Computed values

orthorhombic Mn₄Ti₃Ge₄ (space group Immm, #71) was studied in r2SCAN, where its density of states at the Fermi energy equals 0.54 per eV per atom.

Within r2SCAN, orthorhombic AlY₂ (space group Pnma, #62) is found to have a density of states at the Fermi energy of 0.78 per eV per atom.

Within r2SCAN, monoclinic Fe₃HfSi₂ (space group C2/m, #12) is found to have a density of states at the Fermi energy of 0.38 per eV per atom.

Within r2SCAN, tetragonal Ga₄Zn₃PdBa₂ (space group P4̄m2, #115) is found to have a density of states at the Fermi energy of 0.39 per eV per atom.

orthorhombic Al₂NiY (space group Pnma, #62) was studied in r2SCAN, where its density of states at the Fermi energy equals 0.37 per eV per atom.

rhombohedral IrMn₃Zr₂ (space group R3̄m, #166) was studied in r2SCAN, where its density of states at the Fermi energy equals 0.80 per eV per atom.

Within r2SCAN, rhombohedral Mn₆CN (space group R3̄, #148) is found to have a density of states at the Fermi energy of 0.72 per eV per atom.

cubic Mg₂₃La₆S (space group Fm3̄m, #225) was studied in r2SCAN, where its density of states at the Fermi energy equals 0.72 per eV per atom.